Within r²SCAN on HSE06 geometries, the (V_O–Y_Al) defect complex in alpha-Al2O3 (space group R-3c, no. 167) (charge +1, spin 1/2, about C1 symmetry, nucleus: O with 4 Al at 1.88 to 2.09 Å, 1.94 Å from the atom with the most spin) is found to have a ¹⁷O CQ of 1.07 MHz and a site spin magnetisation (Voronoi-cell integration) of 0.030 electrons.
Mn on Hf's site in HfZrO4 (space group Pc) (polar orthorhombic phase, Hf and Zr in alternate (001) planes, charge -1, spin 2, about C1 symmetry, nucleus: O with 2 Zr at 1.97 to 2.09 Å and 1 Mn at 2.12 Å, 2.12 Å from the atom with the most spin) was studied in r²SCAN on HSE06 geometries, where its ¹⁷O CQ equals 1.26 MHz and its site spin magnetisation (Voronoi-cell integration) equals 0.084 electrons.
Within r²SCAN on HSE06 geometries, the (Ga_Zr–C_O) defect complex in m-ZrO2 (charge 0, spin 1/2, on the O site with 3 Zr at a mean 2.09 Å, about C1 symmetry, nucleus: O with 3 Zr at 2.10 to 2.19 Å, 2.77 Å from the atom with the most spin) (remark: this charge is never the stable one) is found to have a ¹⁷O CQ of 0.52 MHz and a site spin magnetisation (Voronoi-cell integration) of 0.038 electrons.
The (Zr_Hf–Y_Hf) defect complex in o-HfO2 (space group Pca21, no. 29) (charge +1, spin 1, about C1 symmetry, nucleus: O with 3 Hf at 2.13 to 2.27 Å and 1 O at 2.34 Å, with the most spin) was studied in r²SCAN on HSE06 geometries (remark: the electron may be partly the host's own), where its ¹⁷O CQ equals -7.48 MHz and its site spin magnetisation (Voronoi-cell integration) equals 0.522 electrons.
The (O_N–C_N) defect complex in AlN (charge +1, spin 1/2, about C1 symmetry, nucleus: O with 4 Al at 1.93 to 1.96 Å, part of the defect, 3.13 Å from the atom with the most spin) was studied in DD-PBE0 on HSE06 geometries (remark: the sign means little, as η is near 1), where its ¹⁷O CQ equals -0.47 MHz.
Al on La's site next to Sr on La's site in hexagonal La2O3 (space group P-3m1) (charge 0, spin 1/2, about C1 symmetry, nucleus: O with 4 La at 2.38 to 2.47 Å, 2.91 Å from the atom with the most spin) was studied in r²SCAN on HSE06 geometries (remark: a lower, rearranged state exists), where its ¹⁷O CQ equals -1.01 MHz and its site spin magnetisation (Voronoi-cell integration) equals 0.042 electrons.
The (K_i–Mg_Si) defect complex in low quartz (SiO2) (charge 0, spin 1/2, about C1 symmetry, nucleus: O with 2 Si at 1.62 Å, 2.54 Å from the atom with the most spin) was studied in r²SCAN on HSE06 geometries (remark: HSE06, which gave the structure, may spread the hole too far), where its ¹⁷O CQ equals -4.72 MHz and its site spin magnetisation (Voronoi-cell integration) equals 0.051 electrons.
Within r²SCAN on HSE06 geometries, Co_Ti in anatase TiO2 (charge 0, spin 1/2, about C2v symmetry, nucleus: O with 2 Ti at 1.90 to 1.98 Å and 1 Co at 1.91 Å, 1.91 Å from the atom with the most spin, mean of 2 alike) (remark: a lower, rearranged state exists) is found to have a ¹⁷O CQ of -4.70 MHz and a site spin magnetisation (Voronoi-cell integration) of -0.029 electrons.
Within r²SCAN on HSE06 geometries, the (V_O–Li_Zn) defect complex in ZnO (charge 0, spin 1/2, about Cs symmetry, nucleus: O with 4 Zn at 1.95 to 1.99 Å, 1.95 Å from the atom with the most spin, mean of 2 alike) (remark: this charge is never the stable one) is found to have a ¹⁷O CQ of -0.88 MHz and a site spin magnetisation (Voronoi-cell integration) of 0.025 electrons.
Zn_Y in cubic Y2O3 (charge 0, spin 1/2, on the Y site with 6 O at a mean 2.28 Å, about C1 symmetry, nucleus: O with 4 Y at 2.26 to 2.37 Å, 2.79 Å from the atom with the most spin) was studied in PBEsol on HSE06 geometries (remark: a lower, rearranged state exists; the sign means little, as η is near 1), where its ¹⁷O CQ equals 1.47 MHz.
Within r²SCAN on HSE06 geometries, the (Fe_Ga–F_O) defect complex in beta-Ga2O3 (space group C2/m, no. 12) (charge +1, spin 5/2, on the O site with 3 Ga at a mean 1.91 Å and the Ga site with 6 O at a mean 2.00 Å, about C1 symmetry, nucleus: O with 3 Ga at 1.89 to 2.05 Å and 1 Fe at 2.10 Å, 2.1 Å from the atom with the most spin) is found to have a ¹⁷O CQ of -2.44 MHz and a site spin magnetisation (Voronoi-cell integration) of 0.084 electrons.